DFT results

When the N_{O} defect in B1 magnesium oxide (charge +2, spin 1/2, about C2v symmetry, nucleus: Mg with 5 O at 2.01 to 2.11 Å and 1 N at 2.33 Å, 2.33 Å from the atom with the most spin, mean of 2 alike) is calculated with HSE06 (remark: this charge is never the stable one; the isotropic part lacks core polarization), the principal ²⁵Mg hyperfine value (smallest in size) is 0.28 MHz, the principal ²⁵Mg hyperfine value (middle in size) is 0.33 MHz and the principal ²⁵Mg hyperfine value (largest in size) is -2.70 MHz. When the Cd_{Si} defect in β-silicon nitride (P63/m) (lowest-energy structure taken separately for each charge) is calculated with r²SCAN (remark: not checked against measurements), the relaxation volume (charge -2, Fermi level at the valence band top) is 16.2 Å³, the relaxation volume (charge -2, Fermi level at the conduction band bottom) is 11.6 Å³, the slope of the formation energy with tensile biaxial strain in the (001) plane (charge -2, Fermi level at the valence band top) is -367 meV/%, the slope of the formation energy with tensile strain under uniaxial stress along [100] (charge -2, Fermi level at the valence band top, minimum over orientations) is -154 meV/% and the slope of the formation energy with tensile strain under uniaxial stress along [100] (charge -2, Fermi level at the valence band top, maximum over orientations) is -46 meV/%. When the gas-phase reaction ScCp2(SH) → ScCp2 + SH is calculated with r²SCAN-D4//PBE0-D3(BJ) (remark: not checked against measurements), the bond dissociation enthalpy at 298 K is 376.8 kJ/mol. When a slab model of the orthorhombic Pca21 Hf0.5Zr0.5O2 (101) surface (free-standing, 8 cation layers) (polar c axis, alternating Hf and Zr planes, relaxed in-plane lattice parameters, as-cut areas used, clean surfaces labeled by the as-cut polarization) is calculated with r²SCAN+rVV10 (remark: not checked against measurements; the film left that phase as it relaxed, and what it became depends on the search), the mean bond length of O bound to 2 cations (at the polarization's positive face) is 2.01 Å, the mean Bader charge of O bound to 2 cations (at the polarization's positive face) is -1.26 e, the mean bond length of O bound to 3 cations (at the polarization's positive face) is 2.11 Å and the mean Bader charge of O bound to 3 cations (at the polarization's positive face) is -1.31 e. When the Sb_{B} defect in cubic boron nitride (BN) (F-43m) (charge-neutral) is calculated with PBEsol (partly with r²SCAN force constants) + T-matrix (remark: not checked against measurements; from a small supercell, whose images affect the defect strongly), the resonant phonon-scattering frequency is 5.4 THz. We ran r²SCAN on NiAl (Pm-3m) (in compression along [100], other stresses relaxed) (remark: past the first instability in r2SCAN) and found that its true compressive stress (at 24% compressive strain) is 136.2 GPa, its true compressive stress (at 26% compressive strain) is 164.8 GPa, its true compressive stress (at 28% compressive strain) is 194.8 GPa and its true compressive stress (at 30% compressive strain) is 224.1 GPa. We ran rev-vdW-DF2 on a single Se interstitial in the interior of a freestanding, 2% biaxially compressed 2H-WSe2 monolayer (remark: the same atoms are lower as another defect; not checked against measurements) and found that its binding energy of the free neutral atom to the sheet (positive if bound) is -4.08 eV. We ran transition-state theory on r²SCAN+rVV10 with PBEsol's prefactor on an isolated Cu adatom on Ru(0001) with 25% Zn in the top layer (remark: not checked against measurements; the slab's magnetism may be an artefact; the added element's arrangement is assumed) and found that its rate per path of hopping in the easiest direction (25 °C) is 1e+07 s⁻¹, its rate per path of hopping in the easiest direction (100 °C) is 1.2e+08 s⁻¹, its rate per path of hopping in the easiest direction (250 °C) is 1.8e+09 s⁻¹ and its rate per path of hopping in the easiest direction (400 °C) is 8.5e+09 s⁻¹.